r2SCAN+rVV10 run on Bi2ZnO6 (P-31m) finished: magnetic moment per atom = 0.00 μ_B/atom
r2SCAN+rVV10 run on Mg2ZnBeTe4 (I-4) finished: magnetic moment per atom = 0.00 μ_B/atom
r2SCAN run on LiLu2CuSe4 (R-3m) finished: magnetic moment per atom = 0.00 μ_B/atom
r2SCAN run on RePdPt7Pb (I4/mmm) finished: magnetic moment per atom = 0.00 μ_B/atom
PBEsol run on ThPt5Sn (R-3) finished: magnetic moment per atom = 0.00 μ_B/atom
r2SCAN+U run on HgMnZrF6 (F-43m) finished: magnetic moment per atom = 0.00 μ_B/atom
r2SCAN run on C14 Laves phase KAu2 (P6_3/mmc) finished: magnetic moment per atom = 0.00 μ_B/atom
r2SCAN+U run on BiFeO3 (BFO) (Pcca) finished: magnetic moment per atom = 0.00 μ_B/atom [lab value: BiFeO3 (perovskite): saturation moment per atom 0.01 μB (in a saturating field, 5 K, weak ferromagnetism of canted antiferromagnet, epitaxial film, SQUID magnetometry)]